First-principles data

MACE-MPA-0 (machine-learned potential) predicts that PdPtTe2 (P-3m1) has a bulk elastic modulus of 107 GPa.
DFT-PBE gives FePtGe2 (P2_1) a total magnetic moment per atom of 0.0 μB per atom.